PBEsol ΔSCF on r²SCAN+rVV10 geometries gives a Zr atom (in C6H17N3Zr; bonded to 3 N, and to 2 O of the surface) of the adsorbed product of the step O-Zr(NMe2)3* + H → O-Zr(NMe2)2(NMeCH2)* + H2 (earlier: Zr(NMe2)4 binds at O-H and loses NMe2 as HNMe2) on α-cristobalite SiO2(101) with 4.9 single silanols per nm² (coverage 0.61 per nm²) (remark: its lab check passed, but had no case like this; its calibration, in a metal, may not carry over; the product may have lower forms; less sure for a transition metal in a compound) a binding energy Eb of the zirconium 3d5/2 level with respect to the vacuum level of the surface without adsorbates (calibrated to one measured line) of 185.47 eV.

HSE06 ΔSCF on r²SCAN+rVV10 geometries predicts that a surface Zr atom (bonded to 6 O, and to S of the adsorbate; 1.3 Å below the adsorbate-free surface's top heavy atom) beside reacted BuSH (split into C4H9S (on Zr) and H (on O)) on pristine (-111) facet of m-ZrO₂ (coverage 0.75 per nm²) (remark: its lab check passed, but had no case like this; its calibration, in a metal, may not carry over; other products may be lower; less sure for a transition metal in a compound) has a binding energy Eb of the zirconium 3d5/2 level with respect to the vacuum level of the surface without adsorbates (calibrated to one measured line) of 186.51 eV.

r²SCAN ΔSCF on r²SCAN+rVV10 geometries gives a Zr atom (in C6H18N3Zr; bonded to 3 N, and to 3 O of the surface) of the adsorbed product of the step O-H* + Zr(NMe2)4 → O-Zr(NMe2)3* + HNMe2 on non-crystalline HfO₂ carrying 6.7 OH per nm² of surface (coverage 0.84 per nm²) (remark: its lab check passed, but had no case like this; one small patch, and a learned potential made the glass; its calibration, in a metal, may not carry over; the product may have lower forms; less sure for a transition metal in a compound) a binding energy Eb of the zirconium 3d5/2 level with respect to the vacuum level of the surface without adsorbates (calibrated to one measured line) of 184.93 eV.

PBEsol ΔSCF on r²SCAN+rVV10 geometries predicts that a Zr atom (in Cl3Zr; bonded to 3 Cl, and to Si of the surface) of the adsorbed product of the step Si-H* + ZrCl4 → Si-ZrCl3* + HCl on H-terminated Si₀.₅Ge₀.₅(100)-(2×1) (one H per dimer atom) (coverage 0.82 per nm²) (remark: its lab check passed, but had no case like this; one random arrangement of the alloy; its calibration, in a metal, may not carry over; the product may have lower forms; less sure, as electrons probably drifted into a level that the hole pulls down; less sure for a transition metal in a compound) has a binding energy Eb of the zirconium 3d5/2 level with respect to the vacuum level of the surface without adsorbates (calibrated to one measured line) of 185.85 eV.

PBEsol ΔSCF on r²SCAN+rVV10 geometries predicts that a Zr atom (bonded to 3 N and 5 C) of intact adsorbed ZrCp(NMe2)3 on bare Cu(111) (coverage 0.67 per nm²) (remark: its lab check passed, but had no case like this; its calibration, in a metal, may not carry over; less sure for a transition metal in a compound) has a binding energy of the Zr 3d5/2 photoemission line (zero at the Fermi level, calibrated using one measured line) of 180.60 eV.

PBEsol ΔSCF on r²SCAN+rVV10 geometries gives a Zr atom (in C6H18N3Zr; bonded to 3 N, and to Ge of the surface) of the adsorbed product of the step Ge-H* + Zr(NMe2)4 → Ge-Zr(NMe2)3* + HNMe2 on H-terminated Ge(100)-(2×1) (one H per dimer atom) (coverage 0.78 per nm²) (remark: its lab check passed, but had no case like this; its calibration, in a metal, may not carry over; the product may have lower forms; less sure for a transition metal in a compound) a binding energy Eb of the zirconium 3d5/2 level with respect to the vacuum level of the surface without adsorbates (calibrated to one measured line) of 184.81 eV.

RPBE ΔSCF on r²SCAN+rVV10 geometries gives a Zr atom (bonded to 4 N, and to Si of the surface) of intact adsorbed Zr(NMe2)4 on clean C54-TiSi₂(001) (coverage 0.64 per nm²) (remark: its lab check passed, but had no case like this; the thin slab distorts; the surface is metastable, as it has a lower form; its calibration, in a metal, may not carry over; a bond of the surface opens; less sure for a transition metal in a compound) a binding energy of the Zr 3d5/2 photoemission line (zero at the Fermi level, calibrated using one measured line) of 180.37 eV.